First-principles data

the H₂F₃⁻-induced splitting of the Si–N bond of the water-solvated silicon nitride cluster Si(NH₂)₂F-NHSiH₃ (microsolvated by 3 extra waters, 1 mol/L etchant, associative route) was studied in LC-ωPBE-D3(BJ)/SMD//B3LYP-D4 (remark: this method missed its lab check), where its complexation free energy at 25 °C (reactant complex minus separated reactants) equals 13.3 kJ mol⁻¹, its G_rel of the 1st TS (forming Si–F bond, 25 °C, zero at separated reactants) equals 38.7 kJ mol⁻¹, its relative Gibbs energy of intermediate 1 (adduct, 25 °C, separated reactants = 0) equals -33.5 kJ mol⁻¹, its Gibbs free energy of the second transition state (H transfer) relative to the separated reactants at 25 °C equals -20.3 kJ mol⁻¹, its free energy of intermediate 2 (an adduct) with respect to the isolated reactants at 25 °C equals -42.5 kJ mol⁻¹ and its Gibbs energy ΔG of transition state 3 (silicon–oxygen bond formation) at 25 °C with respect to the reactants at infinite separation equals -15.1 kJ mol⁻¹. Within r2SCAN-D4/SMD//B3LYP-D4, the aqueous cleavage of the In-N bond of In(OH)2(H2O)-NHIn(OH)2(H2O) (a cluster model of InN) by H2O2 (keeping its O-O bond) (3 further explicit waters, etchant at 1 mol/L, a path on which the metal first binds the new group) (remark: this method missed its lab check; includes the metal's uptake of water; the metal may hold too few waters; forms with a further bridge, which can be much lower, were left out) is found to have a complexation free energy at 25 °C (reactant complex minus separated reactants) of -49.5 kJ mol⁻¹, a free energy of TS1 (In–O formation with H transfer) relative to the isolated reactants at 25 °C of -12.7 kJ mol⁻¹, a free energy at 25 °C of the intermediate with the bond unbroken and a new non-aqua ligand on the metal centre, relative to the isolated reactants of -47.0 kJ mol⁻¹, a G_rel(TS2) at 25 °C (In–N bond rupture, isolated reactants = 0) of 14.8 kJ mol⁻¹ and a Gibbs free energy change from the separated reactants to the product complex at 25 °C of -35.3 kJ mol⁻¹. the aqueous cleavage of the Ga-As bond of Ga(OH)2(H2O)-AsH2 (a cluster model of GaAs) by HBr (3 further explicit waters, etchant at 1 mol/L, its parts already together, a path on which the metal first binds the new group) was studied in ωB97M-V/SMD//B3LYP-D4 (remark: this method missed its lab check; includes the metal's uptake of water; the metal may hold too few waters), where its complexation free energy at 25 °C (reactant complex minus separated reactants) equals -28.2 kJ mol⁻¹, its G_rel of the 1st TS (forming Ga–Br bond, 25 °C, zero at separated reactants) equals -14.2 kJ mol⁻¹, its Gibbs free energy of the first intermediate (bond intact, new non-water ligand on the metal) relative to the separated reactants at 25 °C equals -44.6 kJ mol⁻¹, its Gibbs free energy of the second transition state (H transfer) relative to the separated reactants at 25 °C equals 34.0 kJ mol⁻¹, its Gibbs free energy of the second intermediate (bond intact, new non-water ligand on the metal) relative to the separated reactants at 25 °C equals -5.7 kJ mol⁻¹ and its Gibbs free energy change from the separated reactants to the product complex at 25 °C equals -29.4 kJ mol⁻¹. the aqueous cleavage of the Si-Cl bond of SiH3-Cl by acid hydrolysis with H3O⁺ (3 further explicit waters, etchant at 1 mol/L, associative path) was studied in r2SCAN-D4/SMD//B3LYP-D4 (remark: this method missed its lab check; probably too high, as the hydronium must stay beside the bond), where its complexation free energy at 25 °C (reactant complex minus separated reactants) equals 33.4 kJ mol⁻¹, its ΔG of the adduct intermediate with respect to the separate reactants at 25 °C equals 50.6 kJ mol⁻¹, its ΔG(TS2, Si–Cl cleavage + H transfer) vs. separated reactants at 25 °C equals 55.3 kJ mol⁻¹ and its Gibbs free energy change from the separated reactants to the product complex at 25 °C equals 37.7 kJ mol⁻¹.